Calculated properties

| formula | symmetry | method | result |
|---|---|---|---|
| CaAgAl2 | R-3m | r2SCAN | average atomic basin volume of calcium from Bader analysis 14.4 Å3; average atomic basin volume of silver from Bader analysis 26.5 Å3; average atomic basin volume of aluminum from Bader analysis 19.8 Å3 |
| Mg3Cu4Ga4 | Immm | r2SCAN | average atomic basin volume of magnesium from Bader analysis 6.7 Å3; average atomic basin volume of copper from Bader analysis 20.2 Å3; average atomic basin volume of gallium from Bader analysis 18.8 Å3 |
| NiSc3I3 | P21/m | r2SCAN+rVV10 | average atomic basin volume of nickel from Bader analysis 26.8 Å3; average atomic basin volume of scandium from Bader analysis 12.7 Å3; average atomic basin volume of iodine from Bader analysis 42.8 Å3 |
| ordered NiSn0.5Ge0.5 | P-6m2 | r2SCAN | average atomic basin volume of nickel from Bader analysis 13.1 Å3; average atomic basin volume of tin from Bader analysis 18.6 Å3; average atomic basin volume of germanium from Bader analysis 16.8 Å3 |
| Ti3TaGa2N2 | P3m1 | r2SCAN | average atomic basin volume of titanium from Bader analysis 9.7 Å3; average atomic basin volume of tantalum from Bader analysis 14.2 Å3; average atomic basin volume of gallium from Bader analysis 19.8 Å3; average atomic basin volume of nitrogen from Bader analysis 10.9 Å3 |
| LaNi2RuGa4 | R-3m | r2SCAN | average atomic basin volume of lanthanum from Bader analysis 24.0 Å3; average atomic basin volume of nickel from Bader analysis 14.8 Å3; average atomic basin volume of ruthenium from Bader analysis 16.2 Å3; average atomic basin volume of gallium from Bader analysis 15.7 Å3 |
| Ta2Be17 | R-3m | r2SCAN | average atomic basin volume of tantalum from Bader analysis 16.3 Å3; average atomic basin volume of beryllium from Bader analysis 4.0 Å3 |
| La3MgAg4 | P4/mmm | r2SCAN | average atomic basin volume of magnesium from Bader analysis 9.4 Å3; average atomic basin volume of lanthanum from Bader analysis 24.1 Å3; average atomic basin volume of silver from Bader analysis 30.6 Å3 |
| Ca3YS4 | Cmmm | r2SCAN | average atomic basin volume of calcium from Bader analysis 13.2 Å3; average atomic basin volume of yttrium from Bader analysis 15.3 Å3; average atomic basin volume of sulfur from Bader analysis 31.0 Å3 |
| ordered EuCd0.5Zn0.5 | P4/mmm | r2SCAN | average atomic basin volume of europium from Bader analysis 23.1 Å3; average atomic basin volume of cadmium from Bader analysis 34.6 Å3; average atomic basin volume of zinc from Bader analysis 30.0 Å3 |
| Li2AgP4O12 | P-1 | r2SCAN | average atomic basin volume of lithium from Bader analysis 3.2 Å3; average atomic basin volume of silver from Bader analysis 18.4 Å3; average atomic basin volume of phosphorus from Bader analysis 2.9 Å3; average atomic basin volume of oxygen from Bader analysis 16.3 Å3 |
| Na2YNpSe4 | P2/m | r2SCAN+rVV10 | average atomic basin volume of sodium from Bader analysis 9.6 Å3; average atomic basin volume of yttrium from Bader analysis 15.3 Å3; average atomic basin volume of neptunium from Bader analysis 21.8 Å3; average atomic basin volume of selenium from Bader analysis 37.7 Å3 |
| CdMn3Br8 | R-3m | r2SCAN+U+rVV10 | average atomic basin volume of cadmium from Bader analysis 16.6 Å3; average atomic basin volume of manganese from Bader analysis 12.2 Å3; average atomic basin volume of bromine from Bader analysis 34.4 Å3 |
| BaAu2InS4 | I222 | r2SCAN+rVV10 | average atomic basin volume of barium from Bader analysis 25.6 Å3; average atomic basin volume of gold from Bader analysis 23.3 Å3; average atomic basin volume of indium from Bader analysis 17.4 Å3; average atomic basin volume of sulfur from Bader analysis 25.8 Å3 |
| La2MgGaSe5 | Cmc21 | r2SCAN+rVV10 | average atomic basin volume of lanthanum from Bader analysis 22.2 Å3; average atomic basin volume of magnesium from Bader analysis 6.2 Å3; average atomic basin volume of gallium from Bader analysis 14.3 Å3; average atomic basin volume of selenium from Bader analysis 31.2 Å3 |
| Sc3CoAs2 | Pnma | r2SCAN | average atomic basin volume of scandium from Bader analysis 11.9 Å3; average atomic basin volume of cobalt from Bader analysis 18.2 Å3; average atomic basin volume of arsenic from Bader analysis 27.2 Å3 |
| Pd5Pt5Cu2 | C2/m | r2SCAN | average atomic basin volume of palladium from Bader analysis 14.3 Å3; average atomic basin volume of platinum from Bader analysis 16.5 Å3; average atomic basin volume of copper from Bader analysis 10.3 Å3 |
| ScRuAl2 | P21/m | r2SCAN | average atomic basin volume of scandium from Bader analysis 11.4 Å3; average atomic basin volume of ruthenium from Bader analysis 31.9 Å3; average atomic basin volume of aluminum from Bader analysis 11.8 Å3 |
| Ca2NiIr3Ga4 | P-4m2 | r2SCAN | average atomic basin volume of calcium from Bader analysis 13.2 Å3; average atomic basin volume of nickel from Bader analysis 15.4 Å3; average atomic basin volume of iridium from Bader analysis 25.9 Å3; average atomic basin volume of gallium from Bader analysis 14.4 Å3 |
| ordered InSe0.25S0.75 | Pmn21 | r2SCAN+rVV10 | average atomic basin volume of indium from Bader analysis 27.3 Å3; average atomic basin volume of selenium from Bader analysis 33.5 Å3; average atomic basin volume of sulfur from Bader analysis 32.2 Å3 |
| Mg2AuZn | P4/mmm | r2SCAN | average atomic basin volume of magnesium from Bader analysis 6.0 Å3; average atomic basin volume of gold from Bader analysis 31.0 Å3; average atomic basin volume of zinc from Bader analysis 26.7 Å3 |
| MnAl2 | Cmcm | r2SCAN | average atomic basin volume of manganese from Bader analysis 16.8 Å3; average atomic basin volume of aluminum from Bader analysis 12.8 Å3 |
| Fe2TiO5 (iron(III) titanate) | Cmc21 | r2SCAN+U | average atomic basin volume of iron from Bader analysis 8.0 Å3; average atomic basin volume of titanium from Bader analysis 7.0 Å3; average atomic basin volume of oxygen from Bader analysis 13.7 Å3 |
| YBe13 | Fm-3c | r2SCAN | average atomic basin volume of yttrium from Bader analysis 14.6 Å3; average atomic basin volume of beryllium from Bader analysis 9.1 Å3 |